With rev-vdW-DF2, we obtain for the reaction SiH3Cl* → SiH2Cl* + H* on Si-terminated tetragonal WSi2(112) precovered with 4.8 CH3 per nm² (1.24 nm² of surface per periodic cell) (remark: this method missed its lab check on clean surfaces' barriers; the surface itself rearranges; the layer rearranges into a higher form than its reference, and a lower one may exist; the clean surface's value is doubtful; it binds differently on the clean surface) an energy of the transition state less that on the clean surface, both relative to the gas of 1.15 eV.